{"compound": "Cs2HgSb4S8", "space_group": "P-1, triclinic", "method": "HSE06", "theoretical minimum direct band gap [eV]": 2.53, "theoretical energy gap including spin-orbit interaction [eV]": 2.47, "theoretical direct gap Eg,dir with spin-orbit coupling included [eV]": 2.51}
{"compound": "Cs2KCa2Cl7", "space_group": "I4/mmm, tetragonal", "method": "HSE06", "theoretical minimum direct band gap [eV]": 6.60, "theoretical energy gap including spin-orbit interaction [eV]": 6.39}